DFT results

HSE12s predicts that the (110) surface of Pd4AgO8 (space group C2/m) (5.2 Å film) has a computed energy band gap of 0.00 eV.

PBEsol+DMFT predicts that AlFe2Ge (space group Pm-3m, cubic) has a largest long-lived d-shell local moment in the paramagnetic state of 0.249 Bohr magnetons and a max. instantaneous d moment of 1.643 Bohr magnetons.